Calculated properties

Q: What does SevenNet-0 (machine-learned potential) give for Ga3N2P (P3m1)?
A: The ΔEf is -0.17 eV per atom.